DFT results

| Compound | Functional | Result |
|---|---|---|
| Al(C2H5)Cl on η2-CuAl(001) with mixed Al/Cu termination (cell axes ordered b < c < a) | rev-vdW-DF2 | closest Al(ads)–Cu(surf) contact 2.54 angstrom; shortest Al(adsorbate)–Al(surface) bond length 2.71 angstrom; closest Cl(ads)–Al(surf) contact 2.34 angstrom; internal Al-C bond length of the adsorbate 1.99 angstrom; internal C-H bond length of the adsorbate 1.10 angstrom; carbon–carbon bond length in the adsorbate 1.53 angstrom |
| AlH2(N(CH3)2) adsorbed on Al/Cu-terminated θ-CuAl2(101) | rev-vdW-DF2 | closest Al(ads)–Cu(surf) contact 2.40 angstrom; shortest Al(adsorbate)–Al(surface) bond length 2.81 angstrom; closest N(ads)–Al(surf) contact 1.98 angstrom; closest H(ads)–Al(surf) contact 1.82 angstrom; internal Al-N bond length of the adsorbate 1.99 angstrom; internal C-N bond length of the adsorbate 1.48 angstrom |